Computed values

We ran HSE06 at r2SCAN's lattice on Bi on Si's site next to interstitial N in diamond cubic Si (Fd-3m) (charge 0, Cs symmetry) and found that its ⟨d(N–Si)⟩ (defect N, 3 neighbors, 64-site cell, 1 k-point) is 1.730 Å.